Simulation summary

* SrAg2Se2 [P-3m1], (10-11) surface: r2SCAN+rVV10 specific surface energy 0.4 J/m2
* NaAg3O2 [Ibam]: HSE06, with r2SCAN's spin-orbit correction calculated bandgap of the photodiode absorber 1.75 eV
* La4MgMo2O12 [P-1]: r2SCAN+U net magnetization 0.0 μB per atom
* ZrSnO4 [Cmmm], (100) surface: r2SCAN+rVV10 specific surface energy 1.4 J/m2